Simulation summary

alpha-Ti, isolated Sc impurity | r2SCAN | heat of solution of Sc on Ti's site 0.30 eV | heat of solution of Sc on Ti's site at saturation 0.30 eV | change of volume by one atom of Sc on Ti's site 5.6 Å³